First-principles data

Task: estimate the PBE+D4 result for Hg$_{2}$Sr$_{2}$CTe (space group No. 174) (at 0.5 GPa).
Answer: cell volume per atom 26.4 Å³ per atom

Task: estimate the HSE06@PBE result for an ultrathin sheet of BiSbS$_{3}$.
Answer: theoretical direct gap E$_{g}$,dir 1.448 eV

Q: What does PBE+D3(BJ) give for SbNbC$_{2}$ (space group No. 186)?
A: The lattice parameter along the a axis is 3.374 angstrom, the c-axis lattice parameter is 14.27 angstrom, the density ρ is 5.638 g/cm^3 and the average nearest-neighbour interatomic distance is 2.097 angstrom.

Q: What does PET-OMat-S (machine-learned potential) give for NiMoRuCu (space group No. 216)?
A: The C$_{11}$ is 178.4 GPa, the C$_{12}$ is 244.5 GPa and the C$_{44}$ is 95.01 GPa.

Q: What does vdW-DF2 give for HfTi$_{2}$CN$_{2}$ (space group No. 156) (+2% biaxial strain in the (0001) plane)?
A: The D(E) averaged from about 0.2 eV below to about 0.2 eV above E$_{F}$ is 0.400 states/eV per atom, the elastic strain energy is 12.50 meV/atom and the mean in-plane normal stress in the tension-positive convention is 8.775 GPa.

Task: estimate the PET-OMat-S (machine-learned potential) result for TiNiSi2 (space group P4/mmm) (+1.5% biaxial strain in the (001) plane) (remark: without LO-TO splitting).
Answer: top zone-centre optical mode 393 1/cm

Task: estimate the DFT (PBEsol) result for ReW$_{2}$O$_{9}$ (space group No. 123).
Answer: D(E) averaged from about 0.4 eV below to about 0.4 eV above E$_{F}$ 0.139 states/eV per atom

Task: estimate the DFT-LDA result for SnScGeSbSe$_{5}$ (space group No. 156) (-1% biaxial strain in the (0001) plane).
Answer: theoretical band-gap energy 0.38 eV

Q: What does DFT-LDA give for W$_{2}$MoS$_{9}$ (space group No. 65) (at 4 GPa)?
A: The D(E) averaged from about 0.4 eV below to about 0.4 eV above E$_{F}$ is 0.598 states/eV per atom.

Task: estimate the PBE+U result for Mn$_{3}$Y$_{2}$Sb$_{3}$O$_{14}$ (space group No. 12).
Answer: maximum atom-resolved spin moment 4.660 Bohr magnetons

Q: What does PET-OMat-S (machine-learned potential) give for Co$_{2}$MoB$_{4}$ (space group No. 71) (-2% uniaxial strain along [001])?
A: The elastic strain energy is 5.657 meV/atom and the σ (uniaxial, tension positive) is -11.17 GPa.

Task: estimate the DFT-LDA result for a sheet of TeMoO6 (remark: doubtful).
Answer: workfunction 9.38 eV

Task: estimate the DFT (PBE) result for LaAu$_{3}$ (space group No. 225) (on the lattice of Mg3La) (remark: without LO-TO splitting).
Answer: top zone-centre optical mode 77 1/cm

Q: What does DFT (PBE) give for TlCu$_{2}$Te$_{2}$ (space group No. 139)?
A: The D(E) averaged from about 0.2 eV below to about 0.2 eV above E$_{F}$ is 0.352 states/eV per atom.

Task: estimate the HSE06@PBE result for ordered Si$_{0.5}$Ge$_{0.5}$ (space group No. 6) (+1.6% uniaxial strain along [010]).
Answer: theoretical direct gap E$_{g}$,dir 0.683 eV

Q: What does DFT (PBEsol) give for Cd$_{4}$NaP$_{3}$ (space group No. 166)?
A: The cell volume per atom is 22.1 Å³ per atom.